crystal, space group, experiment, functional, remark, E_f [eV per atom]
Ir4Cu3, #146, -, SevenNet-0 (machine-learned potential), -, 0.2
lanthanum nitride, #217, "LaN (Fm-3m): formation enthalpy = -72 kcal/mol, or -1.56 eV/atom (298 K)", HSE, doubtful: it includes the strain energy of another functional's geometry, -1.2
Mo3S4Se2, #156, -, r2SCAN+rVV10, -, -0.7
Co3In2Ge2, #71, -, HSE, -, 0.2
Ga5SbAs4, #82, -, LDA, -, -0.3
Rb2P2SO5, #44, -, SevenNet-l3i5 (machine-learned potential), -, -1.9
VGe, #198, -, r²SCAN, -, -0.3
AgCdInSe3, #8, -, PET-OMat-S (machine-learned potential), -, -0.5
CuHf2Sb3, #115, -, rSCAN, doubtful: it includes the strain energy of another functional's geometry, -0.4
KAgRbIrH6, #216, -, r²SCAN, -, -0.1
Mg2Zn3S5, #160, -, r2SCAN+D3(BJ), doubtful: it includes the strain energy of another functional's geometry, -1.3
Zr3Te4, #166, -, HSE, doubtful: it includes the strain energy of another functional's geometry, -0.8
Sn4ZnTe5, #79, -, r²SCAN, -, -0.2
CaAgAs, #216, -, r2SCAN+D3(BJ), -, -0.7
CuInAl4O8, #216, -, MACE-MPA-0 (machine-learned potential), -, -2.5
SrHg2Al2, I4/mmm, -, r²SCAN, -, -0.4
Zr3Sb2O3, #63, -, GGA-PBEsol, -, -1.8
Au3AsTe4, #121, -, HSE, -, 0.0
Fe3PdO, #221, -, RPA@PBEsol, doubtful: it includes the strain energy of another functional's geometry, -0.4
BaSr3Pd, #107, -, r²SCAN, -, -0.3
LuCuSe2, #166, -, HSE, -, -1.3
ZrNiZnAl, #187, -, r²SCAN, -, -0.5
In2AlSbAs2, #156, -, HSE, doubtful: it includes the strain energy of another functional's geometry, -0.3
In2Ga2AlAs2Sb3, #8, -, GGA-PBEsol, -, -0.2